crystal, space group, system, theory, remark, result
GeO2 (germanium dioxide), C2/m, "(001) facet, 15.1 Å thin film", AM05, -, VBM depth below vacuum 8.1 eV
Mn2NiAl3, P4/mmm, -, HSE06 hybrid DFT, -, calculated Eg 0.0 eV
PdHf2Ge2, P4/mbm, -, DFT (PBEsol), -, average volume per atom 17 A^3/atom
Ba2Al4Si3Ge, P-4m2, "neutral Si vacancy (5-fold site), 30-atom cell, from the pure elements", DFT (PBEsol), -, formation energy E_f 1.8 eV
MgPd2Sb, Fm-3m, -, r2SCAN meta-GGA, -, density of states N(E) averaged over approximately EF ± 0.2 eV 0.299 states/eV per atom; avg. Fermi velocity vF 8.610 10⁵ m/s
InPt7, Fm-3m, "Hg substitutional on In (HgIn), 1 of 4 replaced", vdW-DF-cx, doubtful: it includes the strain energy of another functional's geometry, substitution energy E_sub 1.4 eV
SbS2, C2/m, "two-dimensional crystal, 2-layer stack", r2SCAN+D3(BJ), -, EA 3.5 eV
IrCo3Mo4, Pmm2, -, SevenNet-0 (machine-learned potential), -, ΔH_mix relative to MoIr (Pmma) and MoCo (Pmma) 19.64 meV atom⁻¹
TaMo3Se7Te, P1, "Sb substituting for Se (site 1 of 7), 1 in 14", GAM, -, density of states N(E) averaged over approximately EF ± 0.4 eV 0.506 states/eV per atom
ordered In0.5Ga0.5Se, P3m1, "two-dimensional crystal, 2-layer stack", vdW-DF-cx, -, cleavage energy 0.3 J m-2
(11-20) HfNbCSn surface, P-3m1, 8.2 Å thin film, HSE06 hybrid DFT, -, work function 3.8 eV
In3GaP2As2, P-4m2, "neutral As vacancy (site 3 of 3), 32-atom cell, from the pure elements", MACE-MPA-0 (machine-learned potential), -, formation energy E_f 1.9 eV
Ba3SrO4, Amm2, -, DFT (PBEsol), -, enthalpy of formation -2.6 eV atom⁻¹
FeCN2, P63/mmc, "(11-20) surface, 4.6 Å film", r2SCAN meta-GGA, "not the ground state; doubtful: the run may have ended in a false, metastable or unconverged electronic or spin state", density of states N(E) averaged over approximately EF ± 0.2 eV 0.221 states/eV per atom; degree of spin polarisation around EF -100 %
Pd2CuSn, P4/mmm, "neutral Sn vacancy, 32-atom cell", optB88-vdW, "doubtful: the average over energy may be far from the value at the Fermi level itself, and can even change the other way", density of states N(E) averaged over approximately EF ± 0.4 eV 0.340 states/eV per atom
Bi8Se3, C2/m, "Cl substitutional on Se (ClSe) (6-fold site), 1 of 9 replaced", r2SCAN+D3(BJ), -, lattice parameter a 7.558 Å; b lattice parameter 4.437 Å; lattice constant c 21.48 Å; ⟨d⟩ from the doped site to its 6 NNs 3.183 Å; relative change in volume per atom 0.746 %